Formula & Space group & Case & Theory & Remark & Workfunction [eV] \\
\hline
MgZnBi & - & neutral Mg-on-Zn antisite in a sheet, 24-atom cell & WC & doubtful & 3.75 \\
NaAlSi & P4/nmm & (100) surface, 10.3 Å film & r2SCAN & doubtful & 3.56 \\
(001)-oriented MgCo$_4$Ge$_6$ surface & I-42m & film 8.6 angstroms in thickness & r2SCAN & - & 5.04 \\
(100)-oriented AgCuNiSn surface & Ama2 & film 8.7 angstroms in thickness & HSE06 & - & 4.64 \\